Calculated properties

| Compound | Space group | System | Theory | Remark | Result |
|---|---|---|---|---|---|
| trigonal AlGaN₂ | P3m1, No. 156 | - | r²SCAN | - | hole conductivity effective mass (directional harmonic mean) 0.690 m_0 |
| tetragonal La₂AgInSb₄ | P-4m2, No. 115 | - | LDA | - | E_form -0.68 eV per atom |
| monoclinic ZrTi₃N₄ | C2/m, No. 12 | +0.75% strain applied along the [001] axis | GFN1-xTB (tight binding) | - | cell volume per atom 9.4 Å³/atom |
| tetragonal CuInSi | I4mm, No. 107 | - | LDA | doubtful: it includes the strain energy of another functional's geometry | E_form 0.25 eV per atom |